Computed values

Calculations on S2Se3TeZn6 (P3m1) with MACE-MPA-0 (machine-learned potential) (remark: without LO-TO splitting) yield a highest-frequency Γ mode without LO–TO splitting of 296 cm^-1.